Simulation summary

Crystal	Space group	System	Method	Remark	Surface formation energy [J m-2]
ordered Zr0.5Ti0.5N(100) slab	Pmmn, no. 59	6.2 Å thick layer	GGA-PBE	-	2.29
rutile-type PdF2(100) slab	P42/mnm, no. 136	12.0 Å thick layer	LDA	doubtful: it includes the strain energy of another functional's geometry	0.67
β-NaFeO2-type ZnGeN2(100) slab	-	5.4 Å thick layer	PET-MAD-S 1.6+D3(BJ) (machine-learned potential)	-	1.87
pyrite-type PtSb2(001) slab	-	9.7 Å thick layer	r²SCAN	doubtful: it includes the strain energy of another functional's geometry	0.86
Ta2NbC3(010) slab	Immm, no. 71	9.0 Å thick layer	MS2	doubtful: it includes the strain energy of another functional's geometry	1.78
HfMoC(11-20) slab	P3m1, no. 156	4.7 Å thick layer	GGA-PBEsol	doubtful: it includes the strain energy of another functional's geometry	2.89
Zn3STe2(11-20) slab	P3m1, no. 156	6.2 Å thick layer	MACE-MPA-0 (machine-learned potential)	-	0.20
NbPSe(100) slab	Immm, no. 71	5.1 Å thick layer	GGA-PBE	doubtful: it includes the strain energy of another functional's geometry	1.17
LaIrP(110) slab	I41md, no. 109	8.7 Å thick layer	r²SCAN	-	1.13
Cu2Sb-type MnAlGe(001) slab	P4/nmm, no. 129	5.8 Å thick layer	GGA-PBEsol	-	1.43
FeB-type YNi(001) slab	-	8.2 Å thick layer	PET-OMat-S (machine-learned potential)	-	1.17
ordered Ge0.5Si0.5O2(001) slab	P21/c, no. 14	7.1 Å thick layer	r²SCAN	doubtful: it includes the strain energy of another functional's geometry	1.72
Cr2CO(11-20) slab	P-6m2, no. 187	8.2 Å thick layer	PET-MAD-S 1.6 (machine-learned potential)	-	2.28
Heusler TiRu2Al	Fm-3m	(110) surface, 12.8 Å film	GGA-PBEsol	-	2.55
Ca2N(11-20) slab	R-3m, no. 166	5.4 Å thick layer	PBE+D3(BJ)	doubtful: it includes the strain energy of another functional's geometry	1.05
InGaN2	P3m1	(11-20) surface, 6.7 Å film	PET-OMat-S (machine-learned potential)	-	1.22
B2 YRh(110) slab	Pm-3m, no. 221	9.6 Å thick layer	MACE-MPA-0 (machine-learned potential)	-	1.11
orthorhombic CaMnO3(100) slab	-	5.3 Å thick layer	SevenNet-l3i5 (machine-learned potential)	not the ground state	0.92
TiN(001) slab	-	8.3 Å thick layer	r²SCAN	doubtful: it includes the strain energy of another functional's geometry	1.46
LiAg3	I4/mmm	(100) surface, 7.9 Å film	LDA	-	1.17
Cs2PtC2(11-20) slab	P-3m1, no. 164	5.8 Å thick layer	GGA-PBE	-	0.15
In6SbAs2P3(10-10) slab	P31m, no. 157	13.0 Å thick layer	revPBE+D3(BJ)	doubtful: it includes the strain energy of another functional's geometry	0.74
Ta2WSi6(001) slab	C222, no. 21	19.7 Å thick layer	GGA-PBEsol	doubtful: it includes the strain energy of another functional's geometry	2.56
ZrTiO4	Pc	(010) surface, 9.9 Å film	MACE-MPA-0 (machine-learned potential)	-	0.60
In5PAs4	I-4m2	(100) surface, 6.5 Å film	r²SCAN	doubtful: it includes the strain energy of another functional's geometry	0.64
IrIn2(010) slab	Fddd, no. 70	10.0 Å thick layer	MACE-MPA-0 (machine-learned potential)	-	0.85
Hg3STe2(11-20) slab	P3m1, no. 156	8.9 Å thick layer	PET-MAD-S 1.6 (machine-learned potential)	doubtful: the cells may differ in a second way, such as a distortion that only some of them made, so their differences needn't come from the stated change	0.13
B2NP(11-20) slab	R3m, no. 160	7.2 Å thick layer	PET-OMat-S (machine-learned potential)	-	0.49
CGeSi4(100) slab	Imm2, no. 44	7.2 Å thick layer	LDA	doubtful: it includes the strain energy of another functional's geometry	1.25
zinc-blende InSb	F-43m	(110) surface, 11.4 Å film	SevenNet-l3i5 (machine-learned potential)	-	0.30
monoclinic HfO2	P21/c	(010) surface, 5.2 Å film	GGA-PBEsol	-	2.69
ordered Cd0.5Hg0.5S0.75Se0.25(11-20) slab	P3m1, no. 156	8.5 Å thick layer	GGA-PBE	-	0.19